DFT results

compound & space group & method & formation energy [eV/atom] \\
\hline
Pt$_2$Re & Immm & r2SCAN & -0.1 \\